First-principles data

1. HfZr15S8 [P3m1]: r²SCAN density of states within about 0.4 eV of the Fermi level 0.470 states/eV per atom
2. Hf3Si [Pm-3n], Ge substituting for Si, 12.5% Ge: r²SCAN density of states within about 0.4 eV of the Fermi level 1.013 states/eV per atom
3. MgVRuCo [#216], neutral Ru vacancy, 32 atoms/cell: LDA (remark: doubtful: the average over energy may be far from the value at the Fermi level itself, and can even change the other way) density of states within about 0.4 eV of the Fermi level 0.587 states/eV per atom
4. Ba3ZrTa2O9 [P4/mmm], neutral O vacancy (site 3 of 4), 30-atom cell: r²SCAN density of states within about 0.4 eV of the Fermi level 0.288 states/eV per atom